{"formula": "HfOI2", "sg": "R3m, #160", "xc": "rev-vdW-DF2", "stiffness matrix element C33 [GPa]": 40.05, "stiffness matrix element C44 [GPa]": 8.16, "Voigt-Reuss-Hill Poisson ratio ν_VRH": 0.300}
{"formula": "chalcopyrite AgAlSe2", "xc": "r²SCAN", "formation energy from the elements [eV per atom]": -0.7}
{"formula": "Ga5AlP4Sb2", "sg": "P3m1", "xc": "PET-OMAD-S (machine-learned potential)", "remark": "without LO-TO splitting", "ω_max(Γ) [cm^-1]": 402}
{"formula": "CsRbIrCl4Br2", "sg": "I-4m2, #119", "xc": "r²SCAN", "formation energy from the elements [eV per atom]": -1.4}